C<sub>12</sub>H<sub>14</sub>N<sub>2</sub>S<sub>6</sub> (#2) by r2SCAN+rVV10 => principal component of the electric field gradient at the nitrogen site -5.67 ×10²¹ V/m², (V<sub>xx</sub> − V<sub>yy</sub>)/V<sub>zz</sub> at the N site 0.16, modulus of the nitrogen nuclear quadrupole coupling e²Qq/h 2.80 MHz, highest zero-field quadrupole resonance frequency of the N nuclei 2.21 MHz
SSc (#194) by r²SCAN => ε″ (interband, 0.5 eV) 65, ε″ (interband, 0.75 eV) 60, ε″ (interband, 1 eV) 30, ε″ (interband, 1.25 eV) 23, ε″ (interband, 1.5 eV) 20, ε″ (interband, 2 eV) 7.5
Pr3Sb5O12 (I-43m) by r²SCAN (remark: 4f levels left out) => calculated minimum direct band gap 3.65 eV, calculated energy gap including spin-orbit interaction 3.63 eV, calculated lowest direct bandgap including spin-orbit interaction 3.63 eV
HfRh4Al3 (R-3m) by r²SCAN => N(E<sub>F</sub>) 0.48 per eV per atom
PdCuSn (I4mm) by r²SCAN => ε″ (interband, 0.5 eV) 11, ε″ (interband, 0.75 eV) 50, ε″ (interband, 1 eV) 36, ε″ (interband, 1.25 eV) 26, ε″ (interband, 1.5 eV) 19, ε″ (interband, 2 eV) 8.8
K2MgV3F12 (C2/m) by r2SCAN+U => formation enthalpy -3.26 eV atom⁻¹
Ga<sub>2</sub>La<sub>2</sub>YZn<sub>2</sub> (#166) by r²SCAN => formation enthalpy -0.50 eV atom⁻¹
Pd5Pt4In4 (I4/m) by r²SCAN => volume 16.4 A^3/atom
HoKO<sub>8</sub>W<sub>2</sub> (#15) by r²SCAN => m<sub>h</sub> at 17° to the (001) plane normal 3.4 m_0, hole effective mass m<sub>h</sub>* at 17° from [100] 4.5 m_0, m*<sub>h</sub>,b 28 m_0
As<sub>4</sub>Ba<sub>3</sub>In<sub>2</sub> (#58) by r2SCAN+rVV10 => principal component of the electric field gradient at the indium site -4.24 ×10²¹ V/m², (V<sub>xx</sub> − V<sub>yy</sub>)/V<sub>zz</sub> at the In site 0.45, modulus of the indium nuclear quadrupole coupling e²Qq/h 79.1 MHz, highest zero-field quadrupole resonance frequency of the In nuclei 13.0 MHz
NiPtRuV (#47) by r²SCAN => ε″ (interband, 3 eV) 28, ε″ (interband, 5 eV) 6.7
Ni2PdO4 (Cmmm) by r2SCAN+U => effective electron mass in the b direction 0.66 m_0, electron m* (∥ a) 0.86 m_0, conduction-band effective mass along c 1.1 m_0
ZrC5H5Br3 (P-1) by r2SCAN+rVV10 => CBM effective mass 18.00 m_0
Li3Y3ZrO8 (C222) by r²SCAN => minimum Li–O interatomic distance 2.05 angstrom, minimum Zr–O interatomic distance 2.11 angstrom, minimum Y–O interatomic distance 2.20 angstrom
Cu<sub>6</sub>Ga<sub>6</sub>Zr (#71) by r²SCAN => real part of the dielectric function at 633 nm -0.14, imaginary relative permittivity (2nk) at 633 nm 22
Cs<sub>3</sub>S<sub>11</sub>Ta<sub>2</sub> (#14) by r2SCAN+rVV10 => energy above the convex hull 0.0 meV/atom, cohesion energy 4.35 eV atom⁻¹, mass density 3.99 g/cm³, DFT+SOC formation energy -1.046 eV atom⁻¹